{"compound": "gas-phase ion-pair formation e⁻ + (SiMe2OMe)2O → CH3OSi(CH3)OSi(CH3)2OCH3⁺ (rearranged) + CH3⁻ + e⁻", "system": "parent molecule: 1,3-dimethoxytetramethyldisiloxane", "method": "ωB97M-V//ωB97X-D3(BJ)", "remark": "not checked against measurements", "thermodynamic energy threshold E_thr at 0 K [eV]": 8.72}
{"compound": "bilayer SnS2 stacked AbC AcB with one layer rotated in plane by 180°", "system": "bottom-up stacking notation, uppercase anions", "method": "rev-vdW-DF2 with spin-orbit coupling", "remark": "not checked against measurements", "VB maximum at 0.32 of the Γ-to-M segment (upper vacuum level set to zero) [eV]": -6.886, "fraction of the VBM state localized on layer 1 from the bottom [%]": 59, "fraction of the VBM state localized on layer 2 from the bottom [%]": 41, "E_CBM(M) − E_vac (top side) [eV]": -5.541, "layer-projected weight of the conduction band minimum (CBM) on layer 1 from the bottom [%]": 36, "layer-projected weight of the conduction band minimum (CBM) on layer 2 from the bottom [%]": 64}
{"compound": "gas-phase reaction AsCl2(OEt) → AsCl2 + OEt", "method": "PBE0-D3(BJ)", "R(As-O_LG) in the reactant, LG = leaving group [Å]": 1.741, "Wiberg-Mayer bond order to the leaving group (total)": 0.90, "relaxed force constant (1/compliance constant) of the scissile bond [N/m]": 390, "Q_Bader(L), L = leaving ligand, reactant geometry [e]": -0.55, "unrelaxed electronic dissociation energy [kJ mol⁻¹]": 321}
{"compound": "β-Si3N4", "space_group": "P63/m", "system": "vacancy of N, charge 0, spin 1/2, on the N site with 3 Si at a mean 1.73 Å, about Cs symmetry, nucleus: Si with 3 N at 1.73 to 1.74 Å, with the most spin", "method": "PBEsol on HSE06 geometries", "local spin population from Voronoi analysis [electrons]": 0.404}
{"compound": "an extra Ru atom in amorphous Si3N4", "system": "charge +4, Fermi level at mid-gap, mean over cells' lowest sites", "method": "r²SCAN+rVV10 on r²SCAN geometries", "remark": "not checked against measurements; a learned potential made the glass; charge or spin leaves the guest in some cells; the guest binds to a flaw of the glass in some cells", "solution energy referenced to bulk Ru [eV]": 8.41, "solution energy relative to an isolated Ru atom [eV]": 1.74}
{"compound": "Si(100)-(2×1):F with F–Si–Si–F dimers", "system": "Hf atom (bonded to 4 Cl, and to F of the surface) of intact adsorbed HfCl4, coverage = 0.85/nm2", "method": "r²SCAN on r²SCAN+rVV10 geometries", "remark": "at best metastable, as a reacted form is lower", "Hf Bader charge (ground state) [e]": 2.36}
{"compound": "BHF2(a) → BHF(a) + F(a) on the Mo(110) facet", "method": "harmonic transition-state theory on r²SCAN+rVV10//rev-vdW-DF2", "remark": "the same calculation in rev-vdW-DF2 missed its lab check on barriers", "log10(k_f/s⁻¹) at 200 °C": 9.7, "log10(k_f/s⁻¹) at 300 °C": 10.3, "log10(k_f/s⁻¹) at 400 °C": 10.7, "log10 of the site-normalized backward rate constant in s⁻¹ at unit coverages, 300 °C": 6.5, "common logarithm of the reaction probability per molecule striking the surface from the gas at 300 °C": 0.0}
{"compound": "gaseous TaCl(NMe2)", "system": "name: chloro(dimethylamido)tantalum", "method": "binary-encounter-Bethe (BEB) theory on Hartree-Fock orbitals with an ωB97M-V threshold", "remark": "not checked against measurements; Hartree-Fock's electronic state may differ from DFT's; a ground state's spin is unsure; spin-contaminated", "total electron ionization (EI) cross-section maximum [Å²]": 16.0, "E(σ_max) for electron-impact ionization [eV]": 70}
{"compound": "the reaction Al(CH3CH(CH3)O)I* → Al(CH3CH(CH3)O)* + I* on Al-terminated γ-TiAl(110)", "method": "RPBE//rev-vdW-DF2", "transition-state energy relative to the adsorbed reactant [eV]": 0.71}
{"compound": "Al(111) with a terrace I density of 3.6 per nm²", "system": "etch step *AlI + *I → AlI2(g) (the Al is an adatom, and takes I from the terrace), 1.10 nm² supercell", "method": "rev-vdW-DF2//r²SCAN+rVV10", "remark": "not checked against measurements; another form of the site takes a further ligand with no barrier; other bonds change too; the saddle may be that of another motion", "E_a,rev (from the adsorbed products) [eV]": 0.29}
{"compound": "aqueous [Mg(SO4)(H2O)5]", "system": "octahedral, singlet, ligand bound by 1 sulfuryl O; ligand, in any protonation state: sulfate", "method": "B3LYP-D4/C-PCM with no outer waters", "highest harmonic frequency [cm⁻¹]": 3841}
{"compound": "the reaction CH3NH* → CH3* + NH* on Ni-terminated δ-Ni2Si(100) (axes b < a < c)", "method": "rev-vdW-DF2", "remark": "not checked against measurements", "energy change of the surface reaction, each species adsorbed on its own [eV]": 0.31}
{"compound": "amorphous Si2N2O", "system": "reaction Si-N + HBr → Si-Br + H-N of one molecule with one Si-N bond, at one 1.75 Å bond picked as typical, with the attacked Si bonded to 2 O and 2 N, and the leaving N to 3 Si at angles of 131° and 132° to the bond", "method": "transition-state theory on r²SCAN+rVV10", "remark": "not checked against measurements; a learned potential made the glass; rough, as the saddle's unstable mode wasn't resolved; no tunnelling or back reaction", "base-10 logarithm of the ZPE-inclusive rate prefactor in s⁻¹ at 900 °C": 12.4}
{"compound": "fourth intermediate in the aqueous cleavage of the Si-O bond of Si(OH)3-OSn(OH)3 (a cluster model of a silicate of Sn) by H3PO4", "system": "3 further explicit waters, etchant at 1 mol/L, associative path; at this point: adduct", "method": "B3LYP-D4/C-PCM", "Si-O bond distance (bond to the leaving group) [Å]": 1.940}
{"compound": "gas-phase electron–ReO2H collision process yielding the ReO2⁺ fragment ion, a neutral H atom and 2 free electrons", "method": "ωB97M-V//ωB97X-D3(BJ)", "remark": "not checked against measurements; a ground state's spin is unsure", "thermodynamic energy threshold E_thr at 0 K [eV]": 12.67}
{"compound": "free-electron attachment to vapor-phase CO(OH)2 releasing one oxygen atom and leaving C(OH)2⁻ as a loosely bound adduct of its fragments", "system": "parent molecule: carbonic acid", "method": "PBE0-D3(BJ)//ωB97X-D3(BJ)", "remark": "not checked against measurements", "thermodynamic energy threshold E_thr at 0 K [eV]": 5.23}
{"compound": "gas-phase electron–BiF5 collision process yielding the BiF4⁺ fragment ion, a neutral F atom and 2 free electrons", "method": "CCSD(T)//ωB97X-D3(BJ)", "remark": "not checked against measurements", "thermodynamic energy threshold E_thr at 0 K [eV]": 13.78}
{"compound": "gaseous SnMe(OMe)3⁺", "system": "doublet, cation of: trimethoxo(methyl)tin", "method": "ωB97X-D3(BJ)", "central atom–ligand distance d(Sn–C) [Å]": 2.087, "shortest center-to-ligand Sn-O distance [Å]": 1.913, "longest Sn–O distance from the central atom to a ligand [Å]": 2.217, "minimum C-Sn-O angle [°]": 101, "max. bond angle C-Sn-O [°]": 127, "θ_min(O–Sn–O) [°]": 93}
{"compound": "bare, unpassivated (-111) surface of the monoclinic polymorph of ZrO2", "system": "C atom (in C5HF6O2; bonded to H and 2 C) of reacted hexafluoroacetylacetone (enol) (split into C5HF6O2 (on Zr) and H (on O)), coverage = 0.75/nm2", "method": "PBEsol ΔSCF on r²SCAN+rVV10 geometries", "remark": "its lab check passed, but had no case like this; other products may be lower", "binding energy E_b of the carbon 1s level with respect to the vacuum level of the surface without adsorbates (calibrated to one measured line) [eV]": 290.31}
{"compound": "TiN(111), with a full layer of O in the places of the next N, and H on one O in three", "system": "N atom (in C8H27MoN4; bonded to 2 C and Mo) of reacted Mo(NMe2)4 (turned into C8H27MoN4 (with H3 from the slab, on O)), coverage 1.08 per nm²", "method": "RPBE ΔSCF on r²SCAN+rVV10 geometries", "remark": "not checked against measurements; an idealized termination; other products may be lower; the hole is probably overscreened in this small cell; a charge-transfer final state, so the main line may lie higher", "core-level N 1s binding-energy shift (relative to N bonded to 2 C and Mo in gaseous Mo(NMe2)4, after adding the adsorbate-free surface's work function) [eV]": -0.87}
{"compound": "the gas-phase ion-pair formation e⁻ + ZrHCl2 → ZrHCl⁺ + Cl⁻ + e⁻", "method": "ωB97M-V//ωB97X-D3(BJ)", "remark": "not checked against measurements", "thermodynamic energy threshold E_thr at 0 K [eV]": 8.77}
{"compound": "Ru(0001) surface with a full monolayer of hydrogen adsorbed at fcc sites", "system": "reaction SiMe3(NMe2) → C5H14NSi* + H* (by C-H scission; SiMe3(NMe2) = (dimethylamino)trimethylsilane), surface cell area 1.01 nm²", "method": "r²SCAN+rVV10", "remark": "a structure isn't fully relaxed; the saddle may be that of another motion", "C–H separation at the saddle point for the bond that breaks [Å]": 2.31, "lower limit of the transition-state imaginary frequency [cm⁻¹]": 66, "ΔZPE‡ relative to the separated reactants [eV]": -0.09}
{"compound": "Au", "space_group": "Fm-3m", "system": "Ru on Au's site next to a vacancy of Au, in the lowest form on its migration path", "method": "RPBE", "remark": "a rival form or path lies close; the same calculation in PBEsol missed its lab check", "minimum principal component of the elastic dipole tensor (positive = expansive) [eV]": -9.1, "second-largest principal component of the elastic dipole tensor (positive if the defect expands the lattice) [eV]": -8.9, "maximum eigenvalue of the elastic dipole tensor P_ij (positive = expansive) [eV]": -8.9}
{"compound": "gas-phase reaction WOCl4 + N2H4 → WO(NH2NH)Cl3 + HCl", "method": "transition-state theory with Eckart tunneling on CCSD(T)//ωB97X-D3(BJ)", "remark": "the same calculation in ωB97M-V missed its lab check on rates; overstated, as the saddle lies below the reactants; its basis overbinds saddles with such heavy atoms, so the barrier is probably too low", "log10 rate constant (cm3 molecule-1 s-1, 100 °C, high-P limit)": -12.2, "log10 rate constant (cm3 molecule-1 s-1, 200 °C, high-P limit)": -12.8, "log10 rate constant (cm3 molecule-1 s-1, 300 °C, high-P limit)": -13.1, "log10 rate constant (cm3 molecule-1 s-1, 400 °C, high-P limit)": -13.2}
{"compound": "a-Ta2O5 slab with 4.7 surface OH per nm²", "system": "reaction O-H* + Hf(NMe2)4 → O-Hf(NMe2)3* + HNMe2 (Hf(NMe2)4 = tetrakis(dimethylamido)hafnium) at a full inhibitor layer of butylphosphonic acid (bound by BuPO3H2 + OH* → PC4H10O3* + H2O; 4.7 per nm²), less one molecule per cell,, supercell area 1.27 nm², p_gas = 10 Pa", "method": "transition-state theory on rev-vdW-DF2//r²SCAN+rVV10", "remark": "not checked against measurements; a lower path may exist; from a constrained structure, not a true saddle; one patch of a glass that a learned potential made; the reference layer relaxed to a lower form; the slab has a lower form; with estimated vibrations", "log10[k(250 °C)/s⁻¹] for the adsorbed precursor state reacting": -39.6}
{"compound": "S_ad on the Se-terminated surface of free-standing monolayer WSSe (Janus 2H)", "method": "dielectric-dependent range-separated hybrid r²SCAN", "remark": "the same atoms are lower as another defect; such values missed their lab check", "(0/-) charge transition level above the VBM [eV]": 2.66, "(0/-) charge transition level below the CBM [eV]": 0.11, "defect level ε(0/-1) with respect to the vacuum level [eV]": -3.46}
{"compound": "3C-SiC", "space_group": "F-43m", "system": "B on C's site, 3C polytype, charge +1, spin 1, about C3v symmetry, nucleus: Si with 3 C at 1.86 to 1.88 Å and 1 B at 2.02 Å, 2.02 Å from the atom with the most spin, mean of 3 alike", "method": "PBEsol on HSE06 geometries", "remark": "the ground state is unsure", "local spin population from Voronoi analysis [electrons]": 0.077}
{"compound": "S adatom on clean RuAl(110)", "system": "adsorbate loading of 1.00 per nm²", "method": "vdW-DF2", "d_min(S_ads-Ru_surf) [Å]": 2.38}
{"compound": "an isolated pair of neutral H and Sc atoms", "system": "lowest electronic state found, the interaction energy over the bare nuclei's repulsion", "method": "scalar-relativistic r²SCAN", "remark": "not checked against measurements", "ratio of the interatomic potential to the unscreened nuclear Coulomb repulsion at 0.6 Å": 0.0791, "ratio of the interatomic potential to the unscreened nuclear Coulomb repulsion at 0.7 Å": 0.0551, "ratio of the interatomic potential to the unscreened nuclear Coulomb repulsion at 0.8 Å": 0.0386, "ratio of the interatomic potential to the unscreened nuclear Coulomb repulsion at 0.9 Å": 0.0265, "ratio of the interatomic potential to the unscreened nuclear Coulomb repulsion at 1 Å": 0.0170, "ratio of the interatomic potential to the unscreened nuclear Coulomb repulsion at 1.1 Å": 0.00928}
{"compound": "W", "space_group": "Im-3m", "system": "Sc on W's site at the 1/2⟨111⟩ screw dislocation, Burgers vector 1/2⟨111⟩, line along ⟨111⟩, one defect per 8.2 Å of line", "method": "RPBE on PBEsol geometries", "remark": "the same calculation in r2SCAN missed its lab check", "defect–dislocation interaction energy, with attraction counted as positive [eV]": 0.18}
{"compound": "MoSi2", "space_group": "I4/mmm", "system": "random substitution of silicon by boron, 12.2 defects per 100 lattice sites, i.e. 18% of the Si sublattice", "method": "DFT-PBEsol", "volumetric mass density [g/cc]": 6.39, "volume change relative to the perfect crystal with the same number of lattice sites (uncertainty at least 0.5 percentage points) [%]": -4.8}
{"compound": "gas-phase dissociative electron attachment e⁻ + BMe2Cl → BMe2⁻ + Cl", "method": "CCSD(T)//ωB97X-D3(BJ)", "remark": "not checked against measurements", "thermodynamic energy threshold E_thr at 0 K [eV]": 5.17}